Calculated properties

* gas-phase reaction V(SiH3)Cl3 → VCl3 + SiH3: CCSD(T)//PBE0-D3(BJ) (remark: not checked against measurements; the program warned about an electronic state) BDE_298 150.5 kJ mol⁻¹
* gas-phase reaction Cu(OMe) → Cu + OMe: CCSD(T)//PBE0-D3(BJ) (remark: not checked against measurements; a large T1 diagnostic; the program warned about an electronic state) BDE_298 258.5 kJ mol⁻¹